Task: estimate the SevenNet-l3i5+D3(BJ) (machine-learned potential) result for ordered Sc$_{0.75}$In$_{0.25}$N (C2/m) (ε$_{biax}$ = +1.6% in the (100) plane).
Answer: ΔE vs. the undeformed cell 7.276 meV/atom and mean in-plane stress (negative in compression) 6.128 GPa

Q: What does rev-vdW-DF2 give for LuCu$_{4}$Al$_{8}$ (I4/mmm)?
A: The average volume per atom is 15.2 A^3/atom.

Task: estimate the DFT-PBE result for TiMo (R$\bar{3}$m).
Answer: enthalpy of formation 0.17 eV/atom

Task: estimate the DFT-PBEsol result for BaPbTi$_{2}$O$_{6}$ (Amm2).
Answer: CBM effective mass 0.74 m_e

Q: What does DFT-PBEsol give for Ti7Ag3Al4 (P4mm)?
A: The DOS within ~0.4 eV of E$_{F}$ is 1.011 states/eV per atom.

Q: What does DFT-r2SCAN give for PbCd2SeTe2 (Imm2)?
A: The distance from selenium to the furthest atom in its first coordination sphere is 2.958 Å.

Q: What does DFT-PBEsol give for HfZrGe2O8 (I-4) (+0.8% biaxial strain in the (001) plane) (remark: doubtful)?
A: The hole effective mass m$_{h}$* harmonically averaged over directions is 4.408 m_e.

Q: What does DFT-PBE give for FeTi$_{2}$S$_{2}$Se$_{2}$ (C2/m)?
A: The average volume per atom is 16.5 A^3/atom.

Q: What does PET-OMat-S (machine-learned potential) give for Fe$_{2}$RhCo (Cmcm) (ε$_{biax}$ = +3% in the (001) plane)?
A: The average volume per atom is 13.0 A^3/atom.

Task: estimate the DFT (LDA) result for CaCd$_{2}$Sb$_{2}$ (P$\bar{3}$m1) (using the CaMn$_{2}$Sb$_{2}$ cell parameters).
Answer: calculated smallest valence-to-conduction band gap at the same k-point 0.560 eV

Task: estimate the SevenNet-l3i5 (machine-learned potential) result for GeSi7 (Pmm2).
Answer: θ$_{D}$ from the mean sound velocity 499.7 K

Q: What does DFT-PBEsol give for Ga$_{3}$PSb$_{2}$ (P3m1) (using the In$_{3}$PSb$_{2}$ cell parameters)?
A: The calculated bandgap is 0.00 eV.

Task: estimate the DFT-PBEsol result for Ta3V8W (R3m) (remark: doubtful: it includes the strain energy of another functional's geometry).
Answer: enthalpy of formation -0.10 eV/atom

Task: estimate the PET-OMat-S (machine-learned potential) result for Sr$_{2}$ZrSnO$_{6}$ (I4/m) (P = 6 GPa).
Answer: average volume per atom 13.4 A^3/atom

Task: estimate the DFT-r2SCAN result for MoSiC$_{2}$ (P$\bar{4}$m2).
Answer: DOS within ~0.2 eV of E$_{F}$ 0.684 states/eV per atom and mean carrier speed at the Fermi energy 3.822 10⁵ m/s

Task: estimate the PBE+U result for YV4Ag3O12 (C2/m).
Answer: enthalpy of formation -2.06 eV/atom

Q: What does MACE-MPA-0 (machine-learned potential) give for Ni$_{2}$PI (P3m1) (remark: doubtful: it relaxed to a cell whose proportions differ from the given one's by over 8%)?
A: The frequency of the lowest Γ-point optical mode (negative values denote imaginary frequencies) is 68.98 cm^-1.

Q: What does PET-OMAD-S (machine-learned potential) give for Na3Bi2 (C2/c)?
A: The enthalpy of formation is -0.30 eV/atom.

Q: What does PET-MAD-S 1.6 (machine-learned potential) give for ordered Hf$_{0.75}$Zr$_{0.25}$O$_{2}$ (P$\bar{4}$2m) (ε_[001] = +2%, uniaxial)?
A: The average volume per atom is 11.3 A^3/atom.

Q: What does HSE06@PBE give for InAl$_{5}$P$_{2}$As$_{4}$ (Pmm2) (ε$_{biax}$ = -2.4% in the (010) plane)?
A: The calculated smallest valence-to-conduction band gap at the same k-point is 1.638 eV.

Task: estimate the DFT-PBE result for PbNb$_{2}$O$_{6}$ (R3) (ε$_{biax}$ = +1% in the (0001) plane).
Answer: hole effective mass m$_{h}$* harmonically averaged over directions 2.500 m_e, ΔE vs. the undeformed cell 1.432 meV/atom and mean in-plane stress (negative in compression) 1.784 GPa

Task: estimate the DFT-PBEsol result for CsNaPb$_{2}$Br$_{6}$ (P4/mmm) (P = 2 GPa).
Answer: volume change -7.790 %

Q: What does DFT-r2SCAN give for hexagonal BaTiO3 (P63/mmc) (-1% uniaxial strain along [1-100])?
A: The ΔE vs. the undeformed cell is 0.999 meV/atom and the σ (uniaxial, tension positive) is -2.435 GPa.

Q: What does PET-MAD-S 1.6+D3(BJ) (machine-learned potential) give for AlN (P-6m2)?
A: The energy relative to wurtzite is 728.2 meV/atom.